DFT results

Calculations on TiSi2-type RuAl2 (at 600 K) with DFT (r2SCAN) yield a κ_lat (a axis) of 8.9 W/m·K, a phonon thermal conductivity along b of 7.7 W/m·K and a lattice thermal conductivity along the c axis of 9.0 W/m·K.
Calculations on thulium oxide iodide (TmOI) in P4/nmm (at 600 K) with r2SCAN+rVV10 yield a lattice thermal conductivity of 2.9 W/m·K, a lattice thermal conductivity without isotope scattering of 2.9 W/m·K, a lattice thermal conductivity at a grain size of 100 nm of 2.4 W/m·K, a lattice component of thermal diffusivity of 1.6 mm²/s, a constant-volume volumetric heat capacity ρc_v of 1.76 MJ/(m³ K) and a mode-heat-capacity-weighted average anharmonic linewidth as a percentage of frequency of 3.8.
With r2SCAN+rVV10, we obtain for Ca2CdSb2 in Pnma (at 300 K) a κ_lat (a axis) of 0.56 W/m·K, a phonon thermal conductivity along b of 0.96 W/m·K and a lattice thermal conductivity along the c axis of 0.63 W/m·K.
Calculations on Cs2Sn3Sb2S10 in P21/c (at 300 K) with r2SCAN+rVV10 yield a κ_lat (a axis) of 0.52 W/m·K, a phonon thermal conductivity along b of 0.47 W/m·K and a lattice thermal conductivity along the c axis of 0.77 W/m·K.
Calculations on gadolinium disilicate (Gd2Si2O7) in P21/c (at 300 K) with DFT (r2SCAN) yield a lattice thermal conductivity of 4.4 W/m·K, a lattice thermal conductivity without isotope scattering of 4.5 W/m·K, a lattice thermal conductivity at a grain size of 100 nm of 3.1 W/m·K, a lattice component of thermal diffusivity of 2.0 mm²/s, a constant-volume volumetric heat capacity ρc_v of 2.17 MJ/(m³ K) and a mode-heat-capacity-weighted average anharmonic linewidth as a percentage of frequency of 2.2.
With DFT (r2SCAN), we obtain for CsZr2(PO4)3 in R-3c (at 300 K) a lattice thermal conductivity of 2.0 W/m·K, a lattice thermal conductivity without isotope scattering of 2.0 W/m·K, a lattice thermal conductivity at a grain size of 100 nm of 1.8 W/m·K, a lattice component of thermal diffusivity of 1.1 mm²/s, a constant-volume volumetric heat capacity ρc_v of 1.86 MJ/(m³ K) and a mode-heat-capacity-weighted average anharmonic linewidth as a percentage of frequency of 2.6.
With r2SCAN+U, we obtain for columbite-type nickel(II) metavanadate (at 600 K) a κ_lat (a axis) of 3.1 W/m·K, a phonon thermal conductivity along b of 2.8 W/m·K and a lattice thermal conductivity along the c axis of 4.3 W/m·K.
With DFT (r2SCAN), we obtain for Ca2NbN3 in Cmc21 (at 600 K) a κ_lat (a axis) of 6.2 W/m·K, a phonon thermal conductivity along b of 7.2 W/m·K and a lattice thermal conductivity along the c axis of 10 W/m·K.